We ran RPBE on r2SCAN+rVV10 geometries on an MFM capacitor at V = 0 (film: Pca21 ZrO2 (001), both electrodes: TiN (111) with Ti termination) (8 cation planes thick, rock-salt TiN strained to fit the film, abrupt single-domain model, polarization counted from cubic fluorite, with 1/2 O removed and 1/2 N added for each outermost cation at its top interface) (remark: not checked against measurements; a band edge is near the Fermi level in r2SCAN+rVV10, so carriers may spill into the film; electrons in the film probably pin an interface's barrier) and found that its difference between the polarities in the two interfaces' mean electron barrier (polarized up minus down) is -0.08 eV.
We ran HSE06-D3//r2SCAN+rVV10 on EtNH2 adsorbed on bare monoclinic HfO2(-111) (non-dissociative adsorption, θ = 0.76 nm⁻²) and found that its adsorption energy (negative if bound) is -1.70 eV.
When Cr on Zn's site in wurtzite ZnO (P63mc) (in its lowest form at each charge) is calculated with HSE06 (remark: not checked against measurements), the change in formation energy at a hydrostatic volume change of -1.5% (charge +1, Fermi level at the valence band top) is 26 meV, the change in formation energy at a hydrostatic volume change of +1.5% (charge +1, Fermi level at the valence band top) is -25 meV, the change in formation energy at -2% biaxial strain in the (001) plane (charge +1, Fermi level at the valence band top) is 130 meV, the change in formation energy at +2% biaxial strain in the (001) plane (charge +1, Fermi level at the valence band top) is -146 meV, the change in formation energy at -1% strain under uniaxial stress along [100] in the most favourable orientation (charge +1, Fermi level at the valence band top) is 19 meV and the change in formation energy at +1% strain under uniaxial stress along [100] in the most favourable orientation (charge +1, Fermi level at the valence band top) is -30 meV.
We ran RPBE//rev-vdW-DF2 on SiCl4(ads) → SiCl3(ads) + Cl(ads) over Cl-precovered (6.9 per nm²) Ni/Si-terminated NiSi(111) (surface cell area 1.16 nm²) (remark: the saddle has no imaginary mode on a rigid slab; the saddle is mainly another motion than the bond's breaking; the reactant is unbound in this method, so this means little) and found that its activation barrier from the adsorbed reactant is 2.94 eV.
When the gas-phase NiCl2···AlH(CH3)2 adduct formed prior to ligand exchange to NiHCl and Al(CH3)2Cl (triplet electronic state) is calculated with ωB97X-D3(BJ), the Al-Cl distance (bond that the reaction forms) is 2.29 Å and the Al-Cl Mayer bond order (bond that the reaction forms) is 0.59.
When the gas-phase reaction of MoI4 with HN(CH3)2 to form Mo(N(CH3)2)I3 by proton transfer and HI elimination is calculated with PBE0-D3(BJ)//ωB97X-D3(BJ) (remark: the same calculation in ωB97M-V missed its lab check on activation energies; the saddle lies below the separated products), the activation enthalpy at 298 K (from separated reactants, triplet path) is 19.3 kJ/mol.
When an In atom (bonded to 6 O; 3.85 Å from the defect) at an O vacancy holding one H (charge +1; as H on metal; the missing O was bonded to 4 In; nearest metals In at 2.2 Å, In at 2.2 Å, In at 2.5 Å, In at 2.6 Å and Ga at 3.6 Å) in In-Ga-O in the amorphous phase (In:Ga at. ratio 2:1) is calculated with r²SCAN (remark: not checked against measurements; a learned potential made the glass; without the cell's charged background, about 0.2 eV higher per unit of positive charge; with the core hole its sign may differ), the initial-state In 1s binding-energy shift (relative to its element's mean in the defect-free film) is -0.29 eV and the initial-state In 1s binding-energy shift (relative to the same atom without the defect) is -0.01 eV.
When the reaction Si3H8* → SiH3SiH2* + SiH3* on Si-terminated Mo3Si(110) precovered with 8.9 Cl per nm² (1.35 nm² cell) is calculated with harmonic transition-state theory on r2SCAN+rVV10//rev-vdW-DF2 (remark: the same calculation in rev-vdW-DF2 missed its lab check on clean surfaces' barriers; the layer rearranges into a higher form than its reference, and a lower one may exist; DFT didn't follow the whole path), the log10 of the forward rate constant in s⁻¹ (200 °C) is -15.9, the log10 of the forward rate constant in s⁻¹ (300 °C) is -11.5, the log10 of the forward rate constant in s⁻¹ (400 °C) is -8.3, the log10 of the backward rate constant in s⁻¹ (300 °C, per site at unit coverages) is 4.4 and the log10 of the reaction probability per collision from the gas (300 °C, if the layer doesn't block it) is -24.2.
We ran r2SCAN+rVV10 on a Cl atom (bonded to Mo; Cl-Mo 2.56 Å) of intact adsorbed MoO2Cl2 on GaN(10-10) with one NH2 on each surface Ga atom and one H on each surface N atom (1.01 nm⁻² coverage) and found that its height above the adsorbate-free surface's top heavy atom is 1.4 Å.
We ran r²SCAN on one additional F atom incorporated in an amorphous Cu50Ta50 matrix (most stable position in a single cell, tantalum neighbors at 2.14, 2.17, 2.24 and 2.53 Å) (remark: a learned potential made the glass) and found that its vibrational frequency of F in the fixed host (lowest of three modes) is 236 cm⁻¹, its vibrational frequency of F in the fixed host (middle of three modes) is 309 cm⁻¹ and its vibrational frequency of F in the fixed host (highest of three modes) is 337 cm⁻¹.
We ran HSE06 on a defect pair of aluminum incorporated on the titanium sublattice and a vacancy on the oxygen sublattice in tetragonal STO (charge +2, spin 1/2, on the O site with 4 Sr and 2 Ti at a mean 2.49 Å, about C1 symmetry, nucleus: Al with 5 O at 1.78 to 1.85 Å, part of the defect, 1.84 Å from the atom with the most spin) (remark: some of the distortion may be the host's own) and found that its quadrupole coupling eQVzz/h of ²⁷Al is 5.46 MHz, its field-gradient asymmetry η is 0.38, its net spin on the atom (in its Voronoi cell) is -0.014 electrons, its net s spin on the atom (in its PAW sphere) is -0.004 electrons, its net p spin on the atom (in its PAW sphere) is -0.006 electrons and its net d spin on the atom (in its PAW sphere) is -0.003 electrons.
We ran ωB97X-D3(BJ) (ωB97X-V for some structures) on the gas-phase oxidative addition Ru(PhEt) + PH3 → RuH(PhEt)(PH2) (PhEt: ethylbenzene) and found that its activation entropy at 298 K and 1 bar (from separated reactants, singlet path) is -173.5 J/(mol K) and its zero-point contribution to the activation enthalpy (from separated reactants, singlet path) is 8.7 kJ/mol.
When a defect pair of carbon incorporated on the oxygen sublattice and tungsten incorporated on the indium sublattice in bixbyite indium(III) oxide (charge +1, on the In site with 6 O at 2.13 to 2.23 Å, atom: W with 1 C at 1.82 Å and 5 O at 1.94 to 2.39 Å, part of the defect) is calculated with r2SCAN ΔSCF (remark: such values missed their lab check, which had only other elements), the core-level W 4f binding-energy shift (relative to W on In's site at charge +3) is -2.60 eV, the initial-state part of the W 4f shift (relative to W on In's site at charge +3) is -2.47 eV and the final-state (screening) part of the W 4f shift (relative to W on In's site at charge +3) is -0.13 eV.
When the reaction IrH(CO)4* → Ir(CO)4* + H* on Ir(111) precovered with 7.8 O per nm² (1.03 nm² cell) is calculated with r2SCAN+rVV10//rev-vdW-DF2 (remark: the same calculation in rev-vdW-DF2 missed its lab check on clean surfaces' barriers; the layer rearranges into a higher form than its reference, and a lower one may exist), the energy of the transition state relative to the gas-phase reactant is -1.66 eV.
We ran r2SCAN+rVV10 on a wurtzite AlN(0001) thin film sandwiched between IrAl(110) electrodes under short-circuit conditions (8 cation planes thick, CsCl-type IrAl strained to fit the film, abrupt single-domain model, polarized from bottom to top, with one N vacancy in the outermost layer at the top interface, one per 83 Å², neutral cell, planes counted from the interface that the polarization points away from) (remark: not checked against measurements; the electrode is strained by up to 5.8%) and found that its mean cation Bader charge in cation plane 1 is 2.39 e, its mean cation Bader charge in cation plane 2 is 2.40 e, its mean cation Bader charge in cation plane 3 is 2.40 e, its mean cation Bader charge in cation plane 4 is 2.40 e, its mean cation Bader charge in cation plane 5 is 2.40 e and its mean cation Bader charge in cation plane 6 is 2.40 e.
We ran B3LYP-D4/C-PCM on the third first-order saddle point for HF2⁻-induced rupture of the Si-Si bond in a SiF3-SiH(SiH3)2 cluster representing silicon, in aqueous solution (3 further explicit waters, etchant at 1 mol/L, associative path; at this point: Si-Si breaks and 2 H transfers) and found that its Si-Si distance (bond to the leaving group) is 3.347 Å and its magnitude of the imaginary frequency is 39 cm-1.
When atomic H adsorbed on Al/Ni-terminated NiAl(110) precovered with 3.0 (EtCp) per nm² (surface cell area 1.64 nm²) is calculated with optB88-vdW//rev-vdW-DF2 (remark: the same calculation in rev-vdW-DF2 missed its lab check on clean surfaces), the formation energy (against H2(g)) is -0.29 eV.
We ran HSE06 on a defect pair of substitutional germanium and a hydrogen interstitial defect in diamond (carbon) (spin-polarized, total moment 1 μB at charge state 0 and 0 μB at charge state -1, not the lowest-energy structure but a metastable one at charge state 0) (remark: the pair isn't bound at some charges; such barriers missed their lab check, and real ones can be far lower) and found that its classical capture barrier from the configuration-coordinate curves (electron capture at charge 0) is 1.79 eV.
When a defect pair of germanium incorporated on the aluminum sublattice and zirconium incorporated on the aluminum sublattice in alpha-aluminum oxide (R-3c, rhombohedral) (charge -1, spin 1/2, about C3 symmetry, nucleus: Zr with 6 O at 2.01 to 2.18 Å, part of the defect, 2.68 Å from the atom with the most spin) is calculated with r2SCAN on HSE06 geometries (remark: the isotropic part is numerically unsure by about 3 MHz; the isotropic part lacks core polarization; in a test radical the isotropic part was over 25% off the all-electron value), the isotropic ⁹¹Zr hyperfine coupling a is -32.1 MHz.
When cerium incorporated on the germanium sublattice in α-quartz germania (P3121, trigonal) is calculated with r2SCAN with HSE06 band edges + a polaron self-interaction correction (remark: not checked against measurements), the zero phonon line (electron capture at charge +1) is 3.95 eV, the relaxation energy (electron capture at charge +1) is 1.50 eV, the mean phonon energy (electron capture at charge +1) is 45 meV, the classical barrier to nonradiative capture (electron capture at charge +1) is 1.00 eV and the emission width at 300 K (electron capture at charge +1) is 0.73 eV.
When a defect pair of germanium incorporated on the zirconium sublattice and silicon incorporated on the zirconium sublattice in baddeleyite (zirconium dioxide) (charge 0, C1 symmetry, local vibrational mode: the highest of 2, mainly a stretch of O-Si) is calculated with RPBE at r2SCAN's lattice (remark: its lab check passed, but had no case like this), the harmonic wavenumber is 914 cm-1.
We ran LDA on r2SCAN+rVV10 geometries on a free-standing (110) film of 6 cation layers cut from rutile (P42/mnm) TiO2 (2×1 cell, bare, doped with 1 Ce for Ti per 38 Å² cell, dopants in the outermost cation layer) (remark: the same calculation in r2SCAN+rVV10 missed its lab check) and found that its segregation energy from the film's middle (negative if favorable) is -0.772 eV per Ce.
When a free-standing (100) film of 8 cation layers cut from tetragonal (P42/nmc) Hf0.5Zr0.5O2 (indexed on a 3.6 × 3.6 × 5.2 Å cell, Hf and Zr in alternate planes, with 1 × (O added as a peroxide) on each face per 37 Å² cell) is calculated with r2SCAN+rVV10 (remark: not checked against measurements; it may have no barrier to the lower form; only metastable), the effective coordination number in cation layer 7 (counted from the face with the higher vacuum level) is 7.2 and the effective coordination number in cation layer 8 (counted from the face with the higher vacuum level) is 5.7.
When an O atom (bonded to 2 In and 1 Ga; 2.00 Å from the defect) at an O vacancy (charge 0; the missing O was bonded to 2 In and 1 Ga; nearest metals Ga at 1.4 Å, In at 2.1 Å, In at 2.5 Å, Ga at 2.9 Å and Ga at 3.3 Å) in In-Ga-O in the amorphous phase (In:Ga at. ratio 1:2) is calculated with r²SCAN (remark: not checked against measurements; a learned potential made the glass; with the core hole its sign may differ), the initial-state O 1s binding-energy shift (relative to its element's mean in the defect-free film) is -0.32 eV and the initial-state O 1s binding-energy shift (relative to the same atom without the defect) is 0.41 eV.